First-principles data

orthorhombic Ga₂AlP₃ (space group C222), ε_biax = +3% in the (010) plane, all other strains zero / PBE / hole mass (harmonic mean over directions): 0.228 m_e / energy relative to the unstrained cell: 19.04 meV/atom / mean in-plane stress, positive in tension: 4.715 GPa